{"formula": "Ba2 Cd1 O3", "sg": "P-3m1", "xc": "WC", "mean electron mass [m_e]": 0.34}